[HSE] CCrMoN(11-20) surface (P-3m1, no. 164), t_film = 4.1 Å: calculated band gap = 0.00 eV
[GGA-PBEsol] Fe₃Mn (P6₃/mmc, no. 194) (remark: doubtful): lattice constant a = 4.880 Å, lattice constant c = 3.880 Å
[HISS] PdCu8 (I4/mmm), (100) surface, 3.8 Å film (remark: doubtful: the k-mesh, or the interpolation on it, may be too coarse): work function = 4.32 eV
[r²SCAN] Al₄Cu₅Ni(010) surface (Cm, no. 8), t_film = 4.1 Å: mean distance to the nearest neighbour = 2.421 Å, distance between the film's outermost nuclei = 2.306 Å, shortest distance between two atoms = 2.354 Å
[r2SCAN-L] CHf₃N₂Nb (Imm2, no. 44), neutral V_Hf defect (site 2 of 3), 35 atoms per supercell, pure elements as reference (remark: doubtful: it includes the strain energy of another functional's geometry): formation energy = 2.68 eV
[r²SCAN] 1T-Se₂V, La_V defect, 1/9 substitution (remark: doubtful: it includes the strain energy of another functional's geometry): substitution energy = -0.89 eV
[GGA-PBEsol] Mo₂Nb₂Si₁₀Ta (Fmmm, no. 69): bulk modulus = 198 GPa
[HSE12] MnNi2Al3 (P4/mmm), (110) surface, 4.0 Å film: net magnetic moment = 0.62 μB/atom
[GGA-PBEsol] CoPd5As (P4/mmm), neutral As vacancy, 28-atom cell: mean outward shift of the defect site's first shell of neighbours = -0.078 Å, largest shift of a host atom = 0.114 Å
[HSEsol] PTeU (I4/mmm, no. 139), Se_P defect, 1/10 substitution: net spin moment of the cell = 20.42 μB, largest spin moment on one atom = 1.957 μB
[PET-OMat-S (machine-learned potential)] FeMn₄Ti₅ (P4/mmm, no. 123): volume = 13.2 Å³/atom
[r²SCAN] NO₂SrTa (I4cm, no. 108): lattice constant a = 5.582 Å, lattice constant c = 8.456 Å
[r2SCAN+rVV10] Br₃CsMn(10-10) surface (P6₃/mmc, no. 194), t_film = 13.1 Å (remark: not the ground state; doubtful: it includes the strain energy of another functional's geometry): surface energy = 0.18 J/m2
[AM05] Pb2Sn4Se5Te (P3m1), neutral Pb-on-Se antisite (site 2 of 5), 36-atom cell (remark: doubtful: the cells may differ in a second way, such as a distortion that only some of them made, so their differences needn't come from the stated change): calculated gap between filled and empty levels = 0.000 eV
[r2SCAN+SOC] Ag₅Cu₄(10-10) surface (P-3m1, no. 164), t_film = 9.6 Å: work function = 4.30 eV
[LDA] ordered Cd₀.₈Zn₀.₂Te(100) surface (I-4, no. 82), t_film = 20.2 Å (remark: doubtful: it includes the strain energy of another functional's geometry): surface energy = 0.60 J/m2
[PET-OMat-S (machine-learned potential)] BiIn₂LaSe₄ (P2/m, no. 10): volume = 31.0 Å³/atom
[HSE] H₂SSeY₂ (P-3m1, no. 164), neutral V_S defect, 24-site supercell (remark: doubtful): calculated widest gap near the Fermi level = 1.238 eV
[optB88-vdW] BaPd6Si4 (P-6m2): density of states within about 0.4 eV of the Fermi level = 0.410 states/eV per atom
[GGA-PBEsol] Mo₂Nb₃Ru(010) surface (Cmmm, no. 65), t_film = 6.7 Å: surface energy = 2.82 J/m2
[r2SCAN+D3(BJ)] Hf₄S₁₀Sn (C2/m, no. 12), free-standing 2D crystal, 2-layer-thick film: hole mass (harmonic mean over directions) = 0.360 m_e
[r²SCAN] RbCdCO3F (P-6c2), Cs substituting for Rb, 1 in 6: lattice constant a = 5.245 Å, lattice constant c = 9.158 Å, mean distance from the doped site to its 9 nearest neighbours = 3.037 Å, change in volume per atom = 1.369 %
[GGA-PBEsol] Cr₃W(110) surface (Fm-3m, no. 225), t_film = 6.2 Å (remark: doubtful): net magnetic moment = 0.07 μB/atom
[GGA-PBEsol] Au₂BaCaMg (I-4m2, no. 119), Ag_Mg defect, 1/5 substitution: density of states within about 0.4 eV of the Fermi level = 0.593 states/eV per atom